According to r²SCAN, Zr6ZnGa5 (space group Immm) has a reflectance (450 nm) of 46 %, a reflectance (550 nm) of 49 %, a reflectance (633 nm) of 52 % and a reflectance (650 nm) of 52 %. According to r²SCAN, MoCuP2 (space group P63/mmc) has a reflectance (450 nm) of 46 %, a reflectance (550 nm) of 50 %, a reflectance (633 nm) of 45 % and a reflectance (650 nm) of 46 %. At the r²SCAN level, ZrAs (space group R3m, no. 160) shows a reflectance (450 nm) of 46 %, a reflectance (550 nm) of 43 %, a reflectance (633 nm) of 47 % and a reflectance (650 nm) of 48 %. According to r²SCAN, YHfZr2N4 (space group R3m) has a reflectance (450 nm) of 52 %, a reflectance (550 nm) of 88 %, a reflectance (633 nm) of 91 % and a reflectance (650 nm) of 91 %.